Formula  Symmetry  System  Functional  Remark  Lowest resonance frequency in phonon scattering from the phase shifts, including broad resonances [THz]
α-alumina  R-3c, No. 167  As substituting for Al (As_{Al}), charge state -2, As relaxed off-center  r²SCAN + T-matrix  not checked against measurements; the defect's scattering is probably a little low; a charged defect's resonance can depend on the cell's size  4.0
cubic boron nitride  -  Fe substituting for B (Fe_{B}), in the q = +1 charge state  HSE06 (partly with r²SCAN force constants) + T-matrix  not checked against measurements; the defect's scattering is probably a little low; a charged defect's resonance can depend on the cell's size; from a small supercell, whose images affect the defect strongly  8.1
3C-silicon carbide  -  Co substituting for Si (Co_{Si}), charge state q = 0, spin S = 1/2  PBEsol (partly with r²SCAN force constants) + T-matrix  not checked against measurements; leaves out scattering by the defect's spin or reorientation; rough, as its spin state depends on the k-points; rough, as an atom is too loosely held to be harmonic  0.22
C  Fd-3m  interstitial Na, charge -1  PBEsol (partly with r²SCAN force constants) + T-matrix  not checked against measurements; from a small supercell, whose images affect the defect strongly  8.1
wurtzite zinc oxide  -  B substituting for O (B_{O}), q = +3, B displaced from the lattice site on relaxation, similar to a vacancy–interstitial complex  PBEsol (partly with r²SCAN force constants) + T-matrix  not checked against measurements; the defect's scattering is probably a little low; a charged defect's resonance can depend on the cell's size; from a small supercell, whose images affect the defect strongly; the force constants are rough  1.7
wurtzite BeO  P63mc  interstitial As, charge +3  PBEsol (partly with r²SCAN force constants) + T-matrix  not checked against measurements; the defect's scattering is probably a little low; a charged defect's resonance can depend on the cell's size  4.0
rock-salt magnesium oxide  -  Gd substituting for Mg (Gd_{Mg}), in the q = +1 charge state  r²SCAN + T-matrix  not checked against measurements; the defect's scattering is probably a little low; a charged defect's resonance can depend on the cell's size  4.0
wurtzite aluminum nitride  P63mc, No. 186  interstitial W atom (W_{i}), neutral charge state  r²SCAN + T-matrix  not checked against measurements  4.5
beta-Ga2O3  C2/m  Sr on Ga's site, octahedral Ga site, charge -1  HSE06 (partly with r²SCAN force constants) + T-matrix  not checked against measurements; the defect's scattering is probably a little low; a charged defect's resonance can depend on the cell's size  2.2
rhombohedral indium gallium zinc oxide (ZnInGaO4)  R3m, No. 160  O vacancy, ordered configuration, O site with Ga_1In_3 coordination, +2 charge state  r²SCAN + T-matrix  not checked against measurements; the defect's scattering is probably a little low; a charged defect's resonance can depend on the cell's size; the real, disordered material conducts heat much less well; a lower structure may have been missed; this charge state may not be the stable one  2.4
zinc-blende InAs  F-43m  La on In's site, neutral  r²SCAN + T-matrix  not checked against measurements; the host's gap nearly or wholly closes in this functional  0.98
wurtzite GaN  P63mc  interstitial Al, charge +1  HSE06 (partly with r²SCAN force constants) + T-matrix  not checked against measurements; the defect's scattering is probably a little low; a charged defect's resonance can depend on the cell's size; rough, as an atom is too loosely held to be harmonic  1.8